First-principles data

PBEsol gives Pt substituting for Co in FeCoNi in I4mm (1 in 9) an energy of substitution of -0.3 eV.